Calculated properties

Within HSE12, a 2D form of Ga₅InS₄Se₂ [Cm] (2 layers) (remark: doubtful) is found to have an ionization potential (IP) of 6.7 eV. Within DFT-r2SCAN, HfN₄Ta₄ [I4/m] is found to have a formation energy per atom of -1.2 eV per atom. a D019 InNi₃(101̄0) slab (13.7 Å film) was studied in BEEF-vdW (remark: doubtful: it includes the strain energy of another functional's geometry), where its E_surf equals 1.2 J m-2. Within DFT-r2SCAN, yttrium tantalate [Pmn2₁] is found to have a reciprocal of the direction-averaged inverse hole effective mass of 3.349 mₑ. Within r²SCAN+D3(BJ), substitutional P on the S site (P_S) (site 2 of 7) in Pt₃S₇SeSn [P1] (1 in 28) is found to have a calculated widest DOS gap near the Fermi level E_F of 0.489 eV and a calculated energy separation between the highest filled and lowest empty states of 0.000 eV. Within DFT-PBEsol, NO₂Zr₈ [P3̄m1] is found to have a lowest Γ-point phonon frequency excluding acoustic modes (imaginary reported as negative) of 53.99 cm^-1. Within PBEsol+DMFT, Sb₂Ti₈Zn [C2/m] is found to have a maximum PM-phase persistent d-shell moment of 0.330 μB, a max. instantaneous d moment of 1.710 μB and a m*/m_band of 1.300. Within DFT-PBEsol, substitutional Au on the Ru site (Au_Ru) in RuTa₃ [P4/mmm] (1 in 8) is found to have a density of electronic states g(E) within roughly 0.4 eV on either side of the Fermi level of 0.622 states/eV per atom. a Mo₃Nb₂Ti(101) slab [P4/mmm] (12.0 Å film) was studied in r²SCAN+SOC, where its calculated band gap equals 0.0 eV. Au₂O₃Si [Cc] was studied in DFT-PBEsol, where its strong-absorption onset (α = 10 μm⁻¹) equals 2.688 eV, its spectral reflectance at 589 nm equals 21.98 %, its optical constant n at 589 nm equals 2.755, its k at 589 nm equals 0.155, its optical constant n at 193 nm equals 1.910 and its k at 193 nm equals 1.084. The neutral S vacancy (V_S) in Cu₃FS₃Te [R3m] (32-atom cell) was studied in DFT-r2SCAN, where its calculated widest DOS gap near the Fermi level E_F equals 0.424 eV and its calculated energy separation between the highest filled and lowest empty states equals 0.424 eV. Within DFT-HSE06, Ge substituting for B in Mg3BN3 [P63/mmc] (1 in 8) is found to have a calculated widest DOS gap near the Fermi level E_F of 1.158 eV, a calculated energy separation between the highest filled and lowest empty states of 1.158 eV, a cell spin magnetic moment of 1 μB and a maximum atom-resolved spin moment of 0.186 μB. Within DFT-PBEsol, Ag3Cu4 [I4/mmm] is found to have a mean atomic volume of 14 Å³ per atom. Within DFT-PBEsol, substitutional Br on the Cl site (Br_Cl) in ClCsF₂ [C2/m] (1 in 8) is found to have a substitutional energy of -0.4 eV. As₂HfTi₂Zr [I4mm] was studied in DFT-PBEsol, where its formation energy per atom equals -1.0 eV per atom. Within GFN1-xTB (tight binding), substitutional S on the Se site (S_Se) (site 2 of 4) in Mo₃Se₈V [Pmm2] (3.12% S) (remark: doubtful: it relaxed to a cell whose proportions differ from the given one's by over 8%) is found to have a density of electronic states g(E) within roughly 0.4 eV on either side of the Fermi level of 0.545 states/eV per atom.